DFT results

| compound | system | method | remark | result |
|---|---|---|---|---|
| clean (100) surface of TiN | Mo(CO)6 adsorbed on a full inhibitor layer of butanethiol (bound by BuSH → C4H9S* + ½ H2; 5.6 per nm²), in-plane cell area 1.78 nm² | r²SCAN+rVV10 | its electronic state is in doubt; the reference layer relaxed to a lower form | nearest-neighbor distance from the molecule's O to inhibitor H 2.52 angstrom; z(Mo, precursor) − z(top heavy atom, undisturbed layer) 4.0 angstrom; adsorbate net charge from Bader analysis -0.02 e |
| clean (0001) facet of Co | tricarbonyl(trimethylenemethane)ruthenium adsorbed on a full inhibitor layer of butanal (bound by butanal → C4H7O* + ½ H2; 6.1 per nm²), less one molecule per cell,, in-plane cell area 1.47 nm² | r²SCAN+rVV10 | the reference layer relaxed to a lower form | nearest-neighbor distance from the molecule's O to inhibitor H 2.62 angstrom; z(Ru, precursor) − z(top heavy atom, undisturbed layer) 3.5 angstrom; adsorbate net charge from Bader analysis -0.01 e |
| clean (110) facet of W | tricarbonyl(cycloheptatriene)molybdenum adsorbed on a full inhibitor layer of pyridine (bound by pyridine → C5H4N* + ½ H2; 4.7 per nm²), in-plane cell area 1.48 nm² | r²SCAN+rVV10 | - | nearest-neighbor distance from the molecule's O to inhibitor H 2.53 angstrom; z(Mo, precursor) − z(top heavy atom, undisturbed layer) 3.6 angstrom; adsorbate net charge from Bader analysis -0.09 e |
| amorphous SiO2 with 4.1 OH per nm² | dicarbonyl(methylcyclopentadienyl)(nitrosyl)molybdenum adsorbed on a full inhibitor layer of bis(dimethylamino)dimethylsilane (bound by SiMe2(NMe2)2 + H* → SiC4H12N* + C2H7N; 2.1 per nm²), less one molecule per cell,, 1.45 nm² cell | r²SCAN+rVV10 | one patch of a glass that a learned potential made; the reference layer relaxed to a lower form; the slab has a lower form | nearest-neighbor distance from the molecule's O to inhibitor H 2.50 angstrom; z(Mo, precursor) − z(top heavy atom, undisturbed layer) -0.6 angstrom; adsorbate net charge from Bader analysis 0.00 e |
| clean (0001) facet of Ru | dicobalt hexacarbonyl tert-butylacetylene adsorbed on a full inhibitor layer of (dimethylamino)trimethylsilane (bound by SiMe3(NMe2) → SiC5H14N* + ½ H2; 1.9 per nm²), in-plane cell area 1.57 nm² | r²SCAN+rVV10 | it binds more strongly between the inhibitors | nearest-neighbor distance from the molecule's O to inhibitor H 2.61 angstrom; z(Co, precursor) − z(top heavy atom, undisturbed layer) 3.2 angstrom; adsorbate net charge from Bader analysis -0.26 e |